Simulation summary

At the r²SCAN level, Ti6Ir7Ga16 (Fm-3m) shows an imaginary dielectric function ε2 (interband only) at 3 eV of 9.9 and an imaginary dielectric function ε2 (interband only) at 5 eV of 8.9.
According to r²SCAN, Y3Cu4Sn4 (Immm) has an imaginary dielectric function ε2 (interband only) at 0.5 eV of 32, an imaginary dielectric function ε2 (interband only) at 0.75 eV of 22, an imaginary dielectric function ε2 (interband only) at 1 eV of 18, an imaginary dielectric function ε2 (interband only) at 1.25 eV of 17, an imaginary dielectric function ε2 (interband only) at 1.5 eV of 23 and an imaginary dielectric function ε2 (interband only) at 2 eV of 17.
At the r²SCAN level, Sc2NiZn (P4/mmm) shows an imaginary dielectric function ε2 (interband only) at 3 eV of 11 and an imaginary dielectric function ε2 (interband only) at 5 eV of 9.4.
According to r²SCAN, Co2Ni2Pt (C2/m) has an imaginary dielectric function ε2 (interband only) at 0.5 eV of 98, an imaginary dielectric function ε2 (interband only) at 0.75 eV of 61, an imaginary dielectric function ε2 (interband only) at 1 eV of 40, an imaginary dielectric function ε2 (interband only) at 1.25 eV of 33, an imaginary dielectric function ε2 (interband only) at 1.5 eV of 29 and an imaginary dielectric function ε2 (interband only) at 2 eV of 25.
According to r²SCAN, Sc4IrGe8 (Pmm2) has an imaginary dielectric function ε2 (interband only) at 0.5 eV of 98, an imaginary dielectric function ε2 (interband only) at 0.75 eV of 69, an imaginary dielectric function ε2 (interband only) at 1 eV of 41, an imaginary dielectric function ε2 (interband only) at 1.25 eV of 27, an imaginary dielectric function ε2 (interband only) at 1.5 eV of 22 and an imaginary dielectric function ε2 (interband only) at 2 eV of 20.
According to r²SCAN, La2AuZn (Fm-3m) has an imaginary dielectric function ε2 (interband only) at 0.5 eV of 39, an imaginary dielectric function ε2 (interband only) at 0.75 eV of 31, an imaginary dielectric function ε2 (interband only) at 1 eV of 26, an imaginary dielectric function ε2 (interband only) at 1.25 eV of 28, an imaginary dielectric function ε2 (interband only) at 1.5 eV of 19 and an imaginary dielectric function ε2 (interband only) at 2 eV of 18.
According to r²SCAN, La2AgAl5 (Cmcm) has an imaginary dielectric function ε2 (interband only) at 0.5 eV of 73, an imaginary dielectric function ε2 (interband only) at 0.75 eV of 54, an imaginary dielectric function ε2 (interband only) at 1 eV of 39, an imaginary dielectric function ε2 (interband only) at 1.25 eV of 34, an imaginary dielectric function ε2 (interband only) at 1.5 eV of 33 and an imaginary dielectric function ε2 (interband only) at 2 eV of 27.
At the r²SCAN level, VMnFeGe (F-43m) shows an imaginary dielectric function ε2 (interband only) at 0.5 eV of 0.14, an imaginary dielectric function ε2 (interband only) at 0.75 eV of 1.1, an imaginary dielectric function ε2 (interband only) at 1 eV of 6.7, an imaginary dielectric function ε2 (interband only) at 1.25 eV of 16, an imaginary dielectric function ε2 (interband only) at 1.5 eV of 30 and an imaginary dielectric function ε2 (interband only) at 2 eV of 64.
At the r²SCAN level, NbMoMn4 (F-43m) shows an imaginary dielectric function ε2 (interband only) at 0.5 eV of 78, an imaginary dielectric function ε2 (interband only) at 0.75 eV of 52, an imaginary dielectric function ε2 (interband only) at 1 eV of 42, an imaginary dielectric function ε2 (interband only) at 1.25 eV of 42, an imaginary dielectric function ε2 (interband only) at 1.5 eV of 39 and an imaginary dielectric function ε2 (interband only) at 2 eV of 29.
According to r²SCAN, SrRuO3 (R-3c) has an imaginary dielectric function ε2 (interband only) at 0.5 eV of 10, an imaginary dielectric function ε2 (interband only) at 0.75 eV of 3.1, an imaginary dielectric function ε2 (interband only) at 1 eV of 1.5, an imaginary dielectric function ε2 (interband only) at 1.25 eV of 1.8, an imaginary dielectric function ε2 (interband only) at 1.5 eV of 4.0 and an imaginary dielectric function ε2 (interband only) at 2 eV of 3.4.
At the r2SCAN+rVV10 level, Pb3SnSe4 (P4/mmm) shows an imaginary dielectric function ε2 (interband only) at 0.5 eV of 2.7, an imaginary dielectric function ε2 (interband only) at 0.75 eV of 3.5, an imaginary dielectric function ε2 (interband only) at 1 eV of 4.9, an imaginary dielectric function ε2 (interband only) at 1.25 eV of 7.1, an imaginary dielectric function ε2 (interband only) at 1.5 eV of 11 and an imaginary dielectric function ε2 (interband only) at 2 eV of 19.
According to r²SCAN, Sc4Se3S2 (C2/m) has an imaginary dielectric function ε2 (interband only) at 0.5 eV of 18, an imaginary dielectric function ε2 (interband only) at 0.75 eV of 11, an imaginary dielectric function ε2 (interband only) at 1 eV of 5.4, an imaginary dielectric function ε2 (interband only) at 1.25 eV of 2.7, an imaginary dielectric function ε2 (interband only) at 1.5 eV of 1.8 and an imaginary dielectric function ε2 (interband only) at 2 eV of 1.3.
At the r²SCAN level, Mg4NiCu2 (R-3m) shows an imaginary dielectric function ε2 (interband only) at 0.5 eV of 55, an imaginary dielectric function ε2 (interband only) at 0.75 eV of 37, an imaginary dielectric function ε2 (interband only) at 1 eV of 40, an imaginary dielectric function ε2 (interband only) at 1.25 eV of 34, an imaginary dielectric function ε2 (interband only) at 1.5 eV of 26 and an imaginary dielectric function ε2 (interband only) at 2 eV of 16.
According to r²SCAN, La2Pd5Ag (I4/mmm) has an imaginary dielectric function ε2 (interband only) at 0.5 eV of 0.90, an imaginary dielectric function ε2 (interband only) at 0.75 eV of 0.01, an imaginary dielectric function ε2 (interband only) at 1 eV of 1.2, an imaginary dielectric function ε2 (interband only) at 1.25 eV of 13, an imaginary dielectric function ε2 (interband only) at 1.5 eV of 18 and an imaginary dielectric function ε2 (interband only) at 2 eV of 21.
According to r²SCAN, YIr3Ge2 (P6/mmm) has an imaginary dielectric function ε2 (interband only) at 0.5 eV of 48, an imaginary dielectric function ε2 (interband only) at 0.75 eV of 28, an imaginary dielectric function ε2 (interband only) at 1 eV of 16, an imaginary dielectric function ε2 (interband only) at 1.25 eV of 13, an imaginary dielectric function ε2 (interband only) at 1.5 eV of 14 and an imaginary dielectric function ε2 (interband only) at 2 eV of 22.
According to r2SCAN+rVV10, Ca3Zn2Sb4 (C2/m) has an imaginary dielectric function ε2 (interband only) at 3 eV of 16 and an imaginary dielectric function ε2 (interband only) at 5 eV of 8.0.
At the r²SCAN level, BaCa2Si6 (Immm) shows an imaginary dielectric function ε2 (interband only) at 0.5 eV of 37, an imaginary dielectric function ε2 (interband only) at 0.75 eV of 21, an imaginary dielectric function ε2 (interband only) at 1 eV of 18, an imaginary dielectric function ε2 (interband only) at 1.25 eV of 17, an imaginary dielectric function ε2 (interband only) at 1.5 eV of 19 and an imaginary dielectric function ε2 (interband only) at 2 eV of 14.
At the r²SCAN level, MgGa4 (I4/mmm) shows an imaginary dielectric function ε2 (interband only) at 3 eV of 18 and an imaginary dielectric function ε2 (interband only) at 5 eV of 3.3.
At the r²SCAN level, ZrTiCu (P4/mmm) shows an imaginary dielectric function ε2 (interband only) at 0.5 eV of 71, an imaginary dielectric function ε2 (interband only) at 0.75 eV of 57, an imaginary dielectric function ε2 (interband only) at 1 eV of 40, an imaginary dielectric function ε2 (interband only) at 1.25 eV of 35, an imaginary dielectric function ε2 (interband only) at 1.5 eV of 36 and an imaginary dielectric function ε2 (interband only) at 2 eV of 26.
At the r²SCAN level, Y3Mg3Ir2Pt (P-62m) shows an imaginary dielectric function ε2 (interband only) at 0.5 eV of 57, an imaginary dielectric function ε2 (interband only) at 0.75 eV of 47, an imaginary dielectric function ε2 (interband only) at 1 eV of 39, an imaginary dielectric function ε2 (interband only) at 1.25 eV of 41, an imaginary dielectric function ε2 (interband only) at 1.5 eV of 28 and an imaginary dielectric function ε2 (interband only) at 2 eV of 19.
According to r²SCAN, YRhAs (P-62m) has an imaginary dielectric function ε2 (interband only) at 3 eV of 16 and an imaginary dielectric function ε2 (interband only) at 5 eV of 8.6.
According to r2SCAN+rVV10, BaIrAuSb2 (P4/nmm) has an imaginary dielectric function ε2 (interband only) at 0.5 eV of 40, an imaginary dielectric function ε2 (interband only) at 0.75 eV of 23, an imaginary dielectric function ε2 (interband only) at 1 eV of 20, an imaginary dielectric function ε2 (interband only) at 1.25 eV of 13, an imaginary dielectric function ε2 (interband only) at 1.5 eV of 12 and an imaginary dielectric function ε2 (interband only) at 2 eV of 11.
According to r²SCAN, Sc4Zr (I4/m) has an imaginary dielectric function ε2 (interband only) at 3 eV of 9.9 and an imaginary dielectric function ε2 (interband only) at 5 eV of 3.4.
At the r²SCAN level, HfAu6Al (C2/m) shows an imaginary dielectric function ε2 (interband only) at 0.5 eV of 29, an imaginary dielectric function ε2 (interband only) at 0.75 eV of 45, an imaginary dielectric function ε2 (interband only) at 1 eV of 50, an imaginary dielectric function ε2 (interband only) at 1.25 eV of 55, an imaginary dielectric function ε2 (interband only) at 1.5 eV of 40 and an imaginary dielectric function ε2 (interband only) at 2 eV of 25.
At the r²SCAN level, Sr3Hf2ZrAs6 (C2/m) shows an imaginary dielectric function ε2 (interband only) at 3 eV of 5.9 and an imaginary dielectric function ε2 (interband only) at 5 eV of 10.
At the r²SCAN level, AgZn6Ga8 (R-3) shows an imaginary dielectric function ε2 (interband only) at 3 eV of 11 and an imaginary dielectric function ε2 (interband only) at 5 eV of 2.3.
According to r²SCAN, YMg2S3 (P-3m1) has an imaginary dielectric function ε2 (interband only) at 0.5 eV of 0.00, an imaginary dielectric function ε2 (interband only) at 0.75 eV of 0.02, an imaginary dielectric function ε2 (interband only) at 1 eV of 0.15, an imaginary dielectric function ε2 (interband only) at 1.25 eV of 0.31, an imaginary dielectric function ε2 (interband only) at 1.5 eV of 0.36 and an imaginary dielectric function ε2 (interband only) at 2 eV of 2.3.
At the r²SCAN level, DyZn2 (Imma) shows an imaginary dielectric function ε2 (interband only) at 3 eV of 8.2 and an imaginary dielectric function ε2 (interband only) at 5 eV of 8.7.
At the r²SCAN level, CoCu2Al8 (C2/m) shows an imaginary dielectric function ε2 (interband only) at 0.5 eV of 78, an imaginary dielectric function ε2 (interband only) at 0.75 eV of 73, an imaginary dielectric function ε2 (interband only) at 1 eV of 63, an imaginary dielectric function ε2 (interband only) at 1.25 eV of 52, an imaginary dielectric function ε2 (interband only) at 1.5 eV of 42 and an imaginary dielectric function ε2 (interband only) at 2 eV of 30.
At the r²SCAN level, Ti2Cu4Zn (Immm) shows an imaginary dielectric function ε2 (interband only) at 3 eV of 11 and an imaginary dielectric function ε2 (interband only) at 5 eV of 7.2.
At the r²SCAN level, Cu2P (Fm-3m) shows an imaginary dielectric function ε2 (interband only) at 3 eV of 1.8 and an imaginary dielectric function ε2 (interband only) at 5 eV of 9.5.
According to r²SCAN, Sc2AsS (P63/mmc) has an imaginary dielectric function ε2 (interband only) at 3 eV of 6.1 and an imaginary dielectric function ε2 (interband only) at 5 eV of 8.1.